| formula | case | theory | remark | mean energy of the minority-spin Ta d level in the conduction band (above the valence band edge) [eV] | bottom of the minority-spin Ta d level in the conduction band (above the valence band edge) [eV] | top of the minority-spin Ta d level in the conduction band (above the valence band edge) [eV] | filling of the minority-spin Ta d level in the conduction band [%] | share on Ta of the minority-spin Ta d level in the conduction band [%] |
|---|---|---|---|---|---|---|---|---|
| β-Ga2O3 (C2/m) with Ta on 2.5% of the Ga sites (9.5×10²⁰ cm⁻³) | periodic array of neutral dopants, site beside 6 O, at the undoped r2SCAN lattice, no spin-orbit coupling | LAK on r2SCAN geometries | not checked against measurements | 5.47 | 5.22 | 5.79 | 0.0 | 64 |
| β-Ga2O3 (C2/m) with Ta on 1.67% of the Ga sites (6.3×10²⁰ cm⁻³) | periodic array of neutral dopants, site beside 6 O, at the undoped r2SCAN lattice, no spin-orbit coupling | LAK on r2SCAN geometries | not checked against measurements | 5.40 | 5.17 | 5.73 | 0.0 | 61 |